DFT results

* barium iridium germanide BaIrGe3 in I4mm: r2SCAN+rVV10 ρ_calc 8.64 g/cc, energy above the convex hull of competing phases -35 meV per atom, cohesive energy 4.98 eV atom⁻¹, electronic density of states at the Fermi level N(E_F) 0.33 per eV per atom
* WON in P21/c: r2SCAN ρ_calc 10.59 g/cc, energy above the convex hull of competing phases 61 meV per atom, cohesive energy 6.48 eV atom⁻¹
* lead zirconium oxide PbZrO3 in Pbam: r2SCAN ρ_calc 8.00 g/cc, energy above the convex hull of competing phases 34 meV per atom, cohesive energy 6.12 eV atom⁻¹ [experiment: density 8.3 g/cm³]
* europium thallium arsenide EuTl2As2 in R-3m: r2SCAN+rVV10 ρ_calc 8.13 g/cc, energy above the convex hull of competing phases 62 meV per atom, cohesive energy 3.18 eV atom⁻¹, electronic density of states at the Fermi level N(E_F) 0.27 per eV per atom